Computed values

When NiPd2Si4 (C2/m) is calculated with DFT-HSE06 (remark: doubtful: it includes the strain energy of another functional's geometry), the energy of mixing from Pd3Si4 and Ni3Si4 in the C2/m structure is -0.822 meV/atom.